Within r²SCAN+rVV10, TbTe (Fm-3m) is found to have a ħω_p of 6.08 eV, an rms electron group velocity at E$_{F}$ of 8.73 ×10⁵ m/s and a ρλ of 12.0 ×10⁻¹⁶ Ω m².

Within r²SCAN+rVV10, K$_{3}$NbTe$_{4}$ (I$\bar{4}$3m) is found to have a computed bandgap energy of 1.17 eV.